HSE gives germanium incorporated on the tellurium sublattice in cubic zinc telluride a distance from the Ge atom to its nearest neighbour, Zn (charge +1) of 2.44 Å, a displacement of the Ge atom from the lattice site (charge +1) of 0.55 Å, a distance from the Ge atom to its nearest neighbour, Zn (charge 0) of 2.40 Å, a displacement of the Ge atom from the lattice site (charge 0) of 0.25 Å, a distance from the Ge atom to its nearest neighbour, Zn (charge -1) of 2.38 Å and a displacement of the Ge atom from the lattice site (charge -1) of 0.10 Å.